- gas-phase oxidative addition TaHCp2 + HI → TaH2Cp2I: ωB97X-D3(BJ) I–H distance in the product (broken bond) 2.68 Å, Mayer bond order of the broken I-H bond in the product 0.00, Ta–I internuclear separation for the product's new bond 2.84 Å, MBO of the newly formed Ta–I bond in the product 0.88, Ta–H internuclear separation for the product's new bond 1.74 Å, MBO of the newly formed Ta–H bond in the product 0.86